First-principles data

AlCFe2Ni (P4/mmm) by HSE (remark: doubtful) → volume 11.1 Å³ per atom
BaCu2GeSn (I4mm), +1.2% biaxial strain parallel to (001) by mBEEF → density of states within about 0.2 eV of the Fermi level 0.394 states/eV per atom